First-principles data

| compound | system | theory | remark | result |
|---|---|---|---|---|
| β-Si$_3$N$_4$(0001) slab terminated by 6.0 NH$_2$ and 6.0 NH per square nanometer of surface | C atom (in CH2O; bonded to 2 H and O, and to N of the surface) of reacted HCHO (turned into CH4NO (with NH2 from the slab, on Si)), coverage 0.67 per nm² | r²SCAN ΔSCF on r²SCAN+rVV10 geometries | not checked against measurements; other products may be lower | C 1s photoelectron binding-energy shift ΔE$_b$, taking C bonded to 2 H and O in gaseous HCHO as zero -3.24 eV; initial-state part of the C 1s shift (relative to C bonded to 2 H and O in gaseous HCHO) -1.22 eV; final-state (screening) part of the C 1s shift (relative to C bonded to 2 H and O in gaseous HCHO) -2.02 eV |
| the 180° domain wall on (11-20) in wurtzite Al0.500Mg0.250Ti0.250N | the armchair inversion boundary, one random arrangement of 240 sites | HSE06 on r²SCAN+rVV10 geometries | not checked against measurements | domain wall energy 200 mJ/m²; mean domain-wall motion barrier (rigid planar wall, one step) 155 mJ/m² |
| CH$_3$CH$_2$CH$_2$CH$_3$* dissociation to CH$_3$CH$_2$CH$_2$CH$_2$* + H* over the Ru/Si-terminated CsCl-type RuSi(110) slab | - | r²SCAN+rVV10//rev-vdW-DF2 | the same calculation in rev-vdW-DF2 missed its lab check | transition-state energy relative to the adsorbed reactant 1.08 eV; saddle-point energy with respect to the gaseous reactant 0.53 eV |
| tetragonal (P42/nmc) phase of HfO$_2$ doped with Er on 6.25% of cation sites, with 1.56% of the O sites vacant for charge compensation | clamped to the polar phase's (001) plane at -2% biaxial strain, in its own lowest orientation, one quasi-random Hf30Er2O63 cell | LDA | the same calculation in r2SCAN+rVV10 missed its lab check | ε$_r$^S (static, mean) 35.0; clamped out-of-plane static dielectric constant with the c axis lying in the film plane 41.9; lowest principal static dielectric constant at constant strain 21.3; intermediate principal low-frequency dielectric constant at constant strain, ionic plus electronic 37.7; highest principal static k value at fixed strain 46.0 |
| the gas-phase dissociative electron attachment e⁻ + TiCl3(NEt2) → TiCl3⁻ + NEt2 | - | r²SCAN-D4//ωB97X-D3(BJ) | not checked against measurements | 0 K thermochemical threshold energy 1.34 eV |
| zinc blende SiGe | Va$_\text{Ge}$–F$_\text{i}$ pair, an ordered alloy, charge -1, spin 1, about Cs symmetry, nucleus: Ge with 3 Si at 2.39 to 2.42 Å, with the most spin, mean of 3 alike | HSE06 | - | spin density integrated over the atom's Voronoi cell 0.323 electrons; atomic s spin population ρ$_s$ (PAW sphere) 0.065 electrons; spin-up minus spin-down p occupation in the atom's PAW sphere 0.140 electrons |
| amorphous SiCN:H with a hydrogen content of 39 at.% (simulation cell Si$_{36}$N$_{22}$C$_{28}$H$_{54}$) | one CO2 molecule, at one cell's bottleneck, centred 1.9 Å from the nearest atom of the undisturbed glass, closest contact C to H 2.02 Å, at the transition state | r²SCAN+rVV10 | the glass is a bond-switching model; for the intact gas, which may also react with the glass | net Bader charge on the molecule -0.07 e; length of the molecule's longest bond 1.171 angstrom; largest atomic displacement u$_{max}$ (glass atoms only) 1.38 angstrom; distortion energy of the glass matrix 0.20 eV |
| wurtzite Al$_{0.67}$Sc$_{0.33}$N containing 2.08 at.% indium relative to total cations | stress-free, one quasi-random Al31Sc16InN48 cell, single domain | LDA | the same calculation in r2SCAN+rVV10 missed its lab check | piezoelectric coefficient d$_{33}$ 32.4 pm/V; piezoelectric coefficient d$_{31}$ -11.6 pm/V; piezoelectric coefficient d$_{15}$ -2.7 pm/V; d$_{33,f}$ with in-plane substrate clamping, along c 15.00 pm/V |